Calculated properties

At the RPBE//rev-vdW-DF2 level, NH overlayer on δ-Ni2Si(100) with Ni termination (Miller indices for b < a < c) (periodic surface cell of 1.05 square nanometres) (remark: not checked against measurements; the surface itself rearranges) shows a mean formation energy per adsorbate at 11.5 per nm², against NH3(g) and H2(g) of 0.91 eV and a mean formation energy per adsorbate at 13.4 per nm², against NH3(g) and H2(g) of 1.08 eV.

According to RPBE//rev-vdW-DF2, Si-terminated PtSi(011) bearing a CH adlayer (axes b < a < c) (periodic surface cell of 1.58 square nanometres) (remark: not checked against measurements; the surface itself rearranges; the thin slab's top layer has slid) has a mean formation energy per adsorbate at 10.8 per nm², against CH4(g) and H2(g) of 2.43 eV.

According to r2SCAN+rVV10//rev-vdW-DF2, an adlayer of acac on Ru(10-15) (1.69 nm² cell, acac: acetylacetonate) (remark: not checked against measurements) has an integral formation energy per adsorbate at 0.6 nm⁻² coverage, vs. CH4(g), H2O(g) and H2(g) of 3.22 eV, an integral formation energy per adsorbate at 1.2 nm⁻² coverage, vs. CH4(g), H2O(g) and H2(g) of 3.55 eV, an integral formation energy per adsorbate at 1.8 nm⁻² coverage, vs. CH4(g), H2O(g) and H2(g) of 3.61 eV, an integral formation energy per adsorbate at 2.4 nm⁻² coverage, vs. CH4(g), H2O(g) and H2(g) of 3.66 eV, an integral formation energy per adsorbate at 3.0 nm⁻² coverage, vs. CH4(g), H2O(g) and H2(g) of 4.09 eV and an integral formation energy per adsorbate at 4.1 nm⁻² coverage, vs. CH4(g), H2O(g) and H2(g) of 4.57 eV.

According to optB88-vdW//rev-vdW-DF2, an adlayer of CN on Sc/Si-terminated ScSi(010) (axes c < a < b) (1.16 nm² cell) (remark: not checked against measurements) has an integral formation energy per adsorbate at 0.9 nm⁻² coverage, vs. CH4(g), NH3(g) and H2(g) of 1.00 eV, an integral formation energy per adsorbate at 3.4 nm⁻² coverage, vs. CH4(g), NH3(g) and H2(g) of 1.08 eV, an integral formation energy per adsorbate at 4.3 nm⁻² coverage, vs. CH4(g), NH3(g) and H2(g) of 1.20 eV, an integral formation energy per adsorbate at 5.2 nm⁻² coverage, vs. CH4(g), NH3(g) and H2(g) of 1.33 eV and an integral formation energy per adsorbate at 6.9 nm⁻² coverage, vs. CH4(g), NH3(g) and H2(g) of 1.66 eV.

At the optB88-vdW//rev-vdW-DF2 level, the CN/ZrSi2(021) adlayer (Si-terminated substrate, axes c < a < b) (periodic surface cell of 0.92 square nanometres) (remark: not checked against measurements) shows an integral formation energy per adsorbate at 1.1 nm⁻² coverage, vs. CH4(g), NH3(g) and H2(g) of 1.74 eV and an integral formation energy per adsorbate at 3.3 nm⁻² coverage, vs. CH4(g), NH3(g) and H2(g) of 1.78 eV.

According to r2SCAN+rVV10//rev-vdW-DF2, an adlayer of Me-amd on Ni/Si-terminated NiSi(010) (axes b < a < c) (1.73 nm² cell, Me-amd: N,N'-dimethylacetamidinate) (remark: not checked against measurements) has an integral formation energy per adsorbate at 0.6 nm⁻² coverage, vs. CH4(g), NH3(g) and H2(g) of 2.40 eV, an integral formation energy per adsorbate at 1.2 nm⁻² coverage, vs. CH4(g), NH3(g) and H2(g) of 2.51 eV, an integral formation energy per adsorbate at 1.7 nm⁻² coverage, vs. CH4(g), NH3(g) and H2(g) of 2.63 eV, an integral formation energy per adsorbate at 2.3 nm⁻² coverage, vs. CH4(g), NH3(g) and H2(g) of 2.76 eV, an integral formation energy per adsorbate at 2.9 nm⁻² coverage, vs. CH4(g), NH3(g) and H2(g) of 2.89 eV and an integral formation energy per adsorbate at 3.5 nm⁻² coverage, vs. CH4(g), NH3(g) and H2(g) of 3.13 eV.

At the optB88-vdW//rev-vdW-DF2 level, Mo(110) slab with a BH adsorbate layer (periodic surface cell of 1.12 square nanometres) (remark: at best metastable in rev-vdW-DF2) shows a mean formation energy per adsorbate at 23.2 per nm², against BH3(g) and H2(g) of -1.25 eV.

At the RPBE//rev-vdW-DF2 level, Ni(111) slab with a SiH adsorbate layer (periodic surface cell of 0.85 square nanometres) (remark: not checked against measurements; the surface itself rearranges) shows a mean formation energy per adsorbate at 14.2 per nm², against SiH4(g) and H2(g) of -0.46 eV.